Simulation summary

compound, method, incompressibility [GPa], measured
N-phase sodium niobium oxide, MACE-MPA-0 (machine-learned potential), 97, NaNbO3 (Pbcm): bulk modulus = 157.5 GPa (298 K)